{"formula": "Ge(100)-(2×1), with one OH and one H on each dimer, and every OH on the same side of the row", "case": "band of the symmetric N-C stretch of CH3 bonded to N (3 modes per cell) at the reacting site after the step O-H* + Hf(NMe2)4 → O-Hf(NMe2)3* + HNMe2, 1.3 nm² cell", "xc": "GGA-PBEsol", "remark": "not checked against measurements; another conformer than in r2SCAN+rVV10; the product may have lower forms", "surface-normal component of the infrared intensity per cell [km/mol]": 7.8}
{"formula": "α-cristobalite SiO₂(101) surface with 4.9 single silanol groups per nm²", "case": "band of the bend of OH bonded to Si (mixed with the Si-O stretch of OH bonded to Si; motion of the slab's own bonds; the lower in wavenumber of 2 such; 2 modes per cell) at the reacting site after the step O-SiMe3* + AlCl3 → O-AlCl2* + SiMe3Cl (earlier: SiMe3(NMe2) binds at O-H and loses NMe2 as HNMe2), cell covering 1.6 square nanometres", "xc": "rev-vdW-DF2", "remark": "not checked against measurements; the product may have lower forms", "surface-normal component of the infrared intensity per cell [km/mol]": 11}
{"formula": "hydroxylated α-Al₂O₃(0001) surface with 15.3 bridging OH groups per nm²", "case": "band of the O-H stretch of OH bonded to two Al (one mode per cell) at the reacting site after the step O-SiMe3* + Al2Me6 → O-Al2Me5* + SiMe4 (earlier: SiMe3(NMe2) binds at O-H and loses NMe2 as HNMe2), cell covering 1.4 square nanometres", "xc": "GGA-PBEsol", "remark": "not checked against measurements; the product may have lower forms; rough, from few k-points", "in-plane IR intensity per cell (x + y) [km/mol]": 5.5}
{"formula": "bare Si(001)-2×1", "case": "band of the rock of SiH2 bonded to two Ge (one mode per cell) at the reacting site after the step SiH2(g) → SiH2* (at the two atoms of one dimer (bare Ge and bare Ge)), cell covering 2.4 square nanometres", "xc": "r2SCAN+rVV10", "remark": "not checked against measurements; the product may have lower forms", "surface-normal component of the infrared intensity per cell [km/mol]": 0.0}
{"formula": "NH₂/NH-terminated amorphous Si₃N₄ (4.3 NH₂/nm², 4.3 NH/nm²)", "case": "band of the Hf-N stretch of N bonded to two C and Hf (mixed with the torsion of CH3 bonded to N; one mode per cell) at the reacting site after the step N-H* + Hf(NMe2)4 → N-Hf(NMe2)3* + HNMe2, cell covering 1.2 square nanometres", "xc": "r2SCAN+rVV10", "remark": "not checked against measurements; one small patch, and a learned potential made the glass; the product may have lower forms; less sure, as it couples to atoms that were held", "surface-normal component of the infrared intensity per cell [km/mol]": 5.5}
{"formula": "pristine Ru(0001) slab", "case": "band of the torsion of CH3 bonded to three Ru (mixed with the rock of CH3 bonded to three Ru; one mode per cell) at the reacting site after the step InMe3 → InMe2* + Me*, cell covering 1.0 square nanometres", "xc": "rev-vdW-DF2", "remark": "not checked against measurements; the product may have lower forms", "surface-normal component of the infrared intensity per cell [km/mol]": 0.0}
{"formula": "amorphous InGaZnO4 with 6.9 OH per nm²", "case": "band of the O-H stretch of weakly hydrogen-bonded OH bonded to Ga (one mode per cell) at the reacting site before the step O-SiH2(NHtBu)* + H2O → O-SiH2(OH)* + tBuNH2 (earlier: SiH2(NHtBu)2 binds at O-H and loses NHtBu as tBuNH2), 1.2 nm² cell", "xc": "r2SCAN+rVV10", "remark": "not checked against measurements; one small patch, and a learned potential made the glass", "surface-normal component of the infrared intensity per cell [km/mol]": 18}
{"formula": "amorphous HfO2 with 6.7 OH per nm²", "case": "band of the antisymmetric Si-C stretch of CH3 bonded to Si (mixed with the rock of CH3 bonded to Si; 2 modes per cell) at the reacting site after the step O-H* + SiMe3(NMe2) → O-SiMe3* + HNMe2, 1.2 nm² cell", "xc": "r2SCAN+rVV10", "remark": "not checked against measurements; one small patch, and a learned potential made the glass; the product may have lower forms", "surface-normal component of the infrared intensity per cell [km/mol]": 2.4}